Computed values

gas-phase formation of PH<sub>2</sub>SiH<sub>2</sub>Cl and HCl from SiH<sub>2</sub>Cl<sub>2</sub> and PH<sub>3</sub> by protonolysis by ωB97M-V//ωB97X-D3(BJ) -> κ<sub>Eckart</sub> (highest TS, 100 °C) 2, κ<sub>Eckart</sub> (highest TS, 200 °C) 1.5, κ<sub>Eckart</sub> (highest TS, 300 °C) 1.3, κ<sub>Eckart</sub> (highest TS, 400 °C) 1.2
gas-phase formation of Rh(CH<sub>3</sub>O)F<sub>5</sub> and HF from RhF<sub>6</sub> and CH<sub>3</sub>OH by protonolysis by ωB97M-V//ωB97X-D3(BJ) (remark: a structure keeps a stray imaginary mode) -> Eckart tunnelling factor for the highest TS, 100 °C, quartet pathway 1, Eckart tunnelling factor for the highest TS, 200 °C, quartet pathway 1, Eckart tunnelling factor for the highest TS, 300 °C, quartet pathway 1, Eckart tunnelling factor for the highest TS, 400 °C, quartet pathway 1
gas-phase ligand exchange MoHCp(CO)3 + SiH3N(CH3)2 → Mo(N(CH3)2)Cp(CO)3 + SiH4 by ωB97M-V//ωB97X-D3(BJ) -> κ<sub>Eckart</sub> (highest TS, 100 °C) 1, κ<sub>Eckart</sub> (highest TS, 200 °C) 1, κ<sub>Eckart</sub> (highest TS, 300 °C) 1, κ<sub>Eckart</sub> (highest TS, 400 °C) 1
oxidative addition Ir(CH<sub>2</sub>CHCH<sub>2</sub>)(CO)<sub>3</sub>(g) + CH<sub>3</sub>CH<sub>2</sub>I(g) → Ir(CH<sub>2</sub>CHCH<sub>2</sub>)(C<sub>2</sub>H<sub>5</sub>)I(CO)<sub>3</sub>(g) by ωB97M-V//ωB97X-D3(BJ) -> κ<sub>Eckart</sub> (highest TS, 100 °C) 1.1, κ<sub>Eckart</sub> (highest TS, 200 °C) 1.1, κ<sub>Eckart</sub> (highest TS, 300 °C) 1.1, κ<sub>Eckart</sub> (highest TS, 400 °C) 1
gas-phase reaction WBr5 + N2H4 → W(NH2NH)Br4 + HBr by ωB97M-V//ωB97X-D3(BJ) -> κ<sub>Eckart</sub> (highest TS, 100 °C) 1, κ<sub>Eckart</sub> (highest TS, 200 °C) 1, κ<sub>Eckart</sub> (highest TS, 300 °C) 1, κ<sub>Eckart</sub> (highest TS, 400 °C) 1
the gas-phase insertion SiHCl3 + GeH2 → GeH3SiCl3 by ωB97M-V//ωB97X-D3(BJ) -> κ<sub>Eckart</sub> (highest TS, 100 °C) 1, κ<sub>Eckart</sub> (highest TS, 200 °C) 1, κ<sub>Eckart</sub> (highest TS, 300 °C) 1, κ<sub>Eckart</sub> (highest TS, 400 °C) 1
gas-phase ligand exchange Ir(acac)(cod) + AlI3 → Ir(cod)I + Al(acac)I2, acac: acetylacetonate, cod: 1,5-cyclooctadiene by ωB97M-V//ωB97X-D3(BJ) -> κ<sub>Eckart</sub> (highest TS, 100 °C) 1, κ<sub>Eckart</sub> (highest TS, 200 °C) 1, κ<sub>Eckart</sub> (highest TS, 300 °C) 1, κ<sub>Eckart</sub> (highest TS, 400 °C) 1